one Ru adatom on free-standing monolayer h-BN with a four-atom hole (one N and its three neighbours) whose 6 rim atoms each carry one H
functional: HSE06+rVV10 on r²SCAN+rVV10 geometries
remark: the same calculation in r2SCAN+rVV10 missed its lab check
energy of the transition state for crossing the sheet, with the free atom as zero: 0.18 eV
relative energy of the pass-through transition state (zero: adatom on pristine sheet): 0.99 eV